Cs2Ba(CO3)2 in R-3m | r2SCAN+rVV10 | modulus of elasticity in shear: 12 GPa | Young's modulus: 32 GPa
LuNi2B2C in #139 | r2SCAN | modulus of elasticity in shear: 83.6 GPa | Young's modulus: 221 GPa
Li2MgMnF6 in #146 | r2SCAN+U | modulus of elasticity in shear: 38.7 GPa | Young's modulus: 99 GPa
LuCuTe2 in #156 | r2SCAN | modulus of elasticity in shear: 27 GPa | Young's modulus: 69 GPa
LaNi2B3 in #12, no spin | r2SCAN | modulus of elasticity in shear: 70 GPa | Young's modulus: 182 GPa
LuC in Fm-3m | r2SCAN | modulus of elasticity in shear: 89 GPa | Young's modulus: 221 GPa
YbCu2Si2 in I4/mmm | r2SCAN | modulus of elasticity in shear: 68.3 GPa | Young's modulus: 170 GPa
Th4CN3 in #221 | r2SCAN | modulus of elasticity in shear: 91 GPa | Young's modulus: 234 GPa
RbLiHg2Br6 in #1 | r2SCAN+rVV10 | modulus of elasticity in shear: 4.9 GPa | Young's modulus: 13 GPa
ZrHgAs2 in #115 | r2SCAN | modulus of elasticity in shear: 10 GPa | Young's modulus: 28 GPa
MnCrIr2O5F3 in #14 | r2SCAN+U | modulus of elasticity in shear: 71 GPa | Young's modulus: 187 GPa
K2NiO2 in I4/mmm | r2SCAN | modulus of elasticity in shear: 16 GPa | Young's modulus: 42 GPa